We ran r2SCANh on Bi2MgO6 in P42/mnm and found that its E_f is -1.4 eV atom⁻¹. When Pb3TiO5 in P21 is calculated with HSE06, the E_f is -1.8 eV atom⁻¹. When cupric nitrate (Cu(NO3)2) in I41/a is calculated with r2SCAN+U+rVV10, the E_f is -0.4 eV atom⁻¹. In the lab, Cu(NO3)2 (phase not stated) shows a formation enthalpy of -302.9 kJ/mol (298 K). When BeAl2Si34C36 in Cm is calculated with r²SCAN, the E_f is -0.3 eV atom⁻¹. When Ba2Ge5Si3O18 in P-6 is calculated with HSE06, the E_f is -2.4 eV atom⁻¹. When Ni7Be5 in P-3m1 is calculated with r²SCAN, the E_f is -0.3 eV atom⁻¹. We ran r2SCAN+rVV10 on NdTeF in P4/nmm and found that its E_f is -2.9 eV atom⁻¹. When Cs5Sc4O8 in Cmmm is calculated with r2SCAN+rVV10, the E_f is -2.7 eV atom⁻¹.